DFT results

orthorhombic GaTl<sub>3</sub>Br<sub>6</sub> in Cmc2<sub>1</sub>, no. 36 was studied in r2SCAN+rVV10, where its d<sub>NN</sub>(Ga–Br) equals 2.32 Å and its d<sub>NN</sub>(Tl–Br) equals 3.00 Å.

cubic Ca<sub>4</sub>SrBa in F-43m, no. 216 was studied in DFT-r2SCAN, where its Ca–Ca nearest-neighbor distance equals 3.78 Å, its d<sub>NN</sub>(Ba–Ca) equals 4.44 Å and its d<sub>NN</sub>(Sr–Ca) equals 4.44 Å.

tetragonal Mn<sub>4</sub>Ta<sub>5</sub>Ti in P4/mmm, no. 123 was studied in DFT-r2SCAN, where its d<sub>NN</sub>(Ta–Mn) equals 2.63 Å and its d<sub>NN</sub>(Ti–Ta) equals 2.84 Å.

Within DFT-r2SCAN, orthorhombic Zn<sub>8</sub>Au<sub>2</sub>Co in Immm, no. 71 is found to have a d<sub>NN</sub>(Co–Zn) of 2.53 Å, a Zn–Zn nearest-neighbor distance of 2.58 Å and a d<sub>NN</sub>(Au–Zn) of 2.64 Å.

Within r2SCAN+rVV10, orthorhombic C<sub>4</sub>H<sub>3</sub>N<sub>3</sub>O in Pna2<sub>1</sub>, no. 33 is found to have a d<sub>NN</sub>(H–N) of 1.04 Å, a d<sub>NN</sub>(C–H) of 1.08 Å, a d<sub>NN</sub>(C–N) of 1.16 Å, a d<sub>NN</sub>(C–O) of 1.26 Å and a C–C nearest-neighbor distance of 1.39 Å.

Rh2PdSn4 in C2/m was studied in DFT-r2SCAN, where its d<sub>NN</sub>(Rh–Sn) equals 2.63 Å and its d<sub>NN</sub>(Pd–Sn) equals 2.74 Å.

Within DFT-r2SCAN, cubic K<sub>4</sub>SrC<sub>3</sub>N<sub>6</sub> in Im-3m, no. 229 is found to have a d<sub>NN</sub>(C–N) of 1.24 Å, a d<sub>NN</sub>(Sr–N) of 2.65 Å and a d<sub>NN</sub>(K–N) of 2.84 Å.

Zr7Ag in Fm-3m was studied in DFT-r2SCAN, where its d<sub>NN</sub>(Zr–Ag) equals 3.16 Å and its Zr–Zr nearest-neighbor distance equals 3.16 Å.

Within r2SCAN+U+rVV10, Cr(HSeO3)(SeO3)·2H2O in Pc is found to have a d<sub>NN</sub>(H–O) of 0.98 Å, a d<sub>NN</sub>(Se–O) of 1.69 Å and a d<sub>NN</sub>(Cr–O) of 1.95 Å.

Within DFT-r2SCAN, orthorhombic Ga<sub>8</sub>Co<sub>2</sub>Ce in Pbam, no. 55 is found to have a d<sub>NN</sub>(Co–Ga) of 2.29 Å and a d<sub>NN</sub>(Ce–Ga) of 3.06 Å.

hexagonal Ga<sub>3</sub>V<sub>2</sub>Hf<sub>3</sub> in P6<sub>3</sub>/mcm, no. 193 was studied in DFT-r2SCAN, where its V–V nearest-neighbor distance equals 2.64 Å, its d<sub>NN</sub>(V–Ga) equals 2.71 Å and its d<sub>NN</sub>(Hf–Ga) equals 2.72 Å.

Within DFT-r2SCAN, Mg3Zr in Pm-3m is found to have a Mg–Mg nearest-neighbor distance of 3.15 Å and a d<sub>NN</sub>(Mg–Zr) of 3.15 Å.

Within DFT-r2SCAN, monoclinic BiRh<sub>2</sub>Zr<sub>2</sub>As in Pm, no. 6 is found to have a d<sub>NN</sub>(Zr–Rh) of 2.57 Å, a d<sub>NN</sub>(Rh–As) of 2.61 Å and a d<sub>NN</sub>(Rh–Bi) of 2.71 Å.

orthorhombic ZnNi<sub>6</sub>B<sub>3</sub> in Cmc2<sub>1</sub>, no. 36 was studied in DFT-r2SCAN, where its d<sub>NN</sub>(Ni–B) equals 1.94 Å and its d<sub>NN</sub>(Zn–B) equals 2.24 Å.

Sr5Ir2Zn5 in C2/m was studied in DFT-r2SCAN, where its d<sub>NN</sub>(Ir–Zn) equals 2.46 Å, its Zn–Zn nearest-neighbor distance equals 3.04 Å, its d<sub>NN</sub>(Sr–Ir) equals 3.15 Å and its d<sub>NN</sub>(Sr–Zn) equals 3.17 Å.

Within DFT-r2SCAN, hexagonal NiLi<sub>2</sub>Si<sub>3</sub> in P6<sub>3</sub>/mmc, no. 194 is found to have a d<sub>NN</sub>(Ni–Si) of 2.36 Å and a d<sub>NN</sub>(Li–Si) of 2.72 Å.

TbNiAl₄ in #63 was studied in DFT-r2SCAN, where its d<sub>NN</sub>(Ni–Al) equals 2.29 Å, its Al–Al nearest-neighbor distance equals 2.59 Å and its d<sub>NN</sub>(Tb–Al) equals 3.00 Å.

Within DFT-r2SCAN, ScMnRh2 in P4/mmm is found to have a d<sub>NN</sub>(Mn–Rh) of 2.68 Å and a d<sub>NN</sub>(Sc–Rh) of 2.74 Å.

monoclinic ZrHfSrRaO<sub>6</sub> in P2<sub>1</sub>/m, no. 11 was studied in DFT-r2SCAN, where its d<sub>NN</sub>(Hf–O) equals 2.05 Å, its d<sub>NN</sub>(Zr–O) equals 2.06 Å, its d<sub>NN</sub>(Sr–O) equals 2.62 Å and its d<sub>NN</sub>(Ra–O) equals 2.83 Å.

Within DFT-r2SCAN, orthorhombic RhAlCa<sub>2</sub>O<sub>5</sub> in Cmc2<sub>1</sub>, no. 36 is found to have a d<sub>NN</sub>(Al–O) of 1.76 Å, a d<sub>NN</sub>(Rh–O) of 2.03 Å and a d<sub>NN</sub>(Ca–O) of 2.25 Å.

tetragonal Tc<sub>3</sub>W<sub>2</sub>Sc in P4/mmm, no. 123 was studied in DFT-r2SCAN, where its d<sub>NN</sub>(W–Tc) equals 2.64 Å and its d<sub>NN</sub>(Sc–Tc) equals 2.84 Å.

Within r2SCAN+rVV10, TlCu2RuCl8 in P-1 is found to have a d<sub>NN</sub>(Cu–Cl) of 2.23 Å, a d<sub>NN</sub>(Ru–Cl) of 2.29 Å and a d<sub>NN</sub>(Tl–Cl) of 3.10 Å.

tetragonal Sn<sub>5</sub>MnCo<sub>4</sub>Cu<sub>10</sub>S<sub>20</sub> in I-4, no. 82 was studied in DFT-r2SCAN, where its d<sub>NN</sub>(Co–S) equals 2.28 Å, its d<sub>NN</sub>(Cu–S) equals 2.30 Å, its d<sub>NN</sub>(Mn–S) equals 2.40 Å and its d<sub>NN</sub>(Sn–S) equals 2.44 Å.

Within r2SCAN+rVV10, triclinic PdPb<sub>2</sub>CsBr<sub>8</sub> in P-1, no. 2 is found to have a d<sub>NN</sub>(Pd–Br) of 2.47 Å, a d<sub>NN</sub>(Pb–Br) of 2.94 Å and a d<sub>NN</sub>(Cs–Br) of 3.60 Å.

monoclinic LaKSiS<sub>4</sub> in P2<sub>1</sub>, no. 4 was studied in r2SCAN+rVV10, where its d<sub>NN</sub>(Si–S) equals 2.10 Å, its d<sub>NN</sub>(La–S) equals 2.89 Å and its d<sub>NN</sub>(K–S) equals 3.23 Å.

Within DFT-r2SCAN, tetragonal Ir<sub>12</sub>Rh<sub>3</sub>Co in P4/mmm, no. 123 is found to have a d<sub>NN</sub>(Co–Ir) of 2.68 Å, an Ir–Ir nearest-neighbor distance of 2.68 Å and a d<sub>NN</sub>(Rh–Ir) of 2.70 Å.

Within DFT-r2SCAN, tetragonal Ir<sub>2</sub>YGe<sub>2</sub> in P4/nmm, no. 129 is found to have a d<sub>NN</sub>(Ir–Ge) of 2.40 Å and a d<sub>NN</sub>(Y–Ir) of 3.20 Å.

Within DFT-r2SCAN, Fr4RhO5 in I4 is found to have a d<sub>NN</sub>(Rh–O) of 1.83 Å and a d<sub>NN</sub>(Fr–O) of 2.93 Å.

Within r2SCAN+U, trigonal IrNiNaF<sub>6</sub> in P-31c, no. 163 is found to have a d<sub>NN</sub>(Ir–F) of 2.02 Å, a d<sub>NN</sub>(Ni–F) of 2.02 Å and a d<sub>NN</sub>(Na–F) of 2.29 Å.

Within r2SCAN+rVV10, rhombohedral Y<sub>3</sub>CeNa<sub>3</sub>Se<sub>8</sub> in R-3m, no. 166 is found to have a d<sub>NN</sub>(Ce–Se) of 2.86 Å, a d<sub>NN</sub>(Y–Se) of 2.86 Å and a d<sub>NN</sub>(Na–Se) of 3.00 Å.

Within DFT-r2SCAN, orthorhombic Pd<sub>2</sub>SrBa<sub>2</sub> in Immm, no. 71 is found to have a Pd–Pd nearest-neighbor distance of 2.81 Å, a d<sub>NN</sub>(Sr–Pd) of 3.16 Å and a d<sub>NN</sub>(Ba–Pd) of 3.27 Å.

Within DFT-r2SCAN, Ca4O3F2 in C2/m is found to have a d<sub>NN</sub>(Ca–O) of 2.28 Å and a d<sub>NN</sub>(Ca–F) of 2.33 Å.